First-principles data

SrTa2N4 in Cmcm was studied in HSE06, on r²SCAN's cells, where its pressure coefficient of the HSE06 band gap equals -17.6 meV per GPa and its HSE06 band gap volume deformation potential equals 3.66 eV.

Within HSE06, on r²SCAN's cells, Ca$_{3}$BN$_{3}$ in P4/mmm, no. 123 is found to have a pressure coefficient of the HSE06 band gap of 1.4 meV per GPa and a HSE06 band gap volume deformation potential of -0.12 eV.